{"formula": "a-InGaZnO4 (6.9 OH/nm²)", "case": "surface Ga atom (bonded to 3 O, and to O of the adsorbate; 1.3 Å below the adsorbate-free surface's top heavy atom) beside intact adsorbed hexafluoroacetylacetone (enol), 0.86 nm⁻² coverage", "xc": "r²SCAN on r²SCAN+rVV10 geometries", "remark": "one small patch, and a learned potential made the glass; the surface is metastable, as it has a lower form; at best metastable, as a reacted form is lower; a bond of the surface opens", "Bader charge on Ga in the ground state [e]": 1.91, "q_Bader(Ga) with the core hole (hole charge included) [e]": 2.30}
{"formula": "elementary step CHC* → CH* + C* on NbSi2(10-12) with Si termination", "xc": "rev-vdW-DF2", "remark": "not checked against measurements", "ΔE of reaction with adsorbates at infinite separation [eV]": 0.39}
{"formula": "low quartz (silica)", "case": "C_{i} defect, net magnetization 0 μB (q = +2), 1 μB (q = +1)", "xc": "HSE06", "remark": "the same atoms are lower as another defect; one charge is never the lowest (negative U); the carrier changes its orbital on the way; one vibration describes it poorly; such barriers missed their lab check, and real ones can be far lower", "classical activation energy for hole capture at charge +1, from the CC diagram [eV]": 0.26, "ΔEb for h⁺ capture (Marcus), initial charge state +1 [eV]": 0.00}
{"formula": "Si0.5Ge0.5(100)-(2×1):H with one H per dimer atom", "case": "O atom (in CH3O2; bonded to H and C) of reacted HCOOH (turned into CH3O2 (with H from the slab, on Si)), 0.82 nm⁻² coverage", "xc": "r²SCAN on r²SCAN+rVV10 geometries", "remark": "one random arrangement of the alloy; other products may be lower", "Bader charge on O in the ground state [e]": -1.16, "q_Bader(O) with the core hole (hole charge included) [e]": -0.74, "increase in the adsorbate's Bader electron population with the core hole (an overestimate of the charge transfer)": 0.18}